Calculated properties

| compound | space group | theory | remark | electronic contribution to the thermal conductivity at room temperature (Wiedemann–Franz law) [W/(m K)] | B/G | P-wave velocity VP [km/s] | transverse speed of sound [km/s] | Debye velocity [km/s] | Debye characteristic temperature [K] | κL,min [W/(m K)] |
|---|---|---|---|---|---|---|---|---|---|---|
| Hf4InC2As | P-6m2 | r²SCAN | metallic, and in good metals electrons carry most of the heat | 34 | 1.51 | 5.00 | 2.96 | 3.28 | 382 | 0.93 |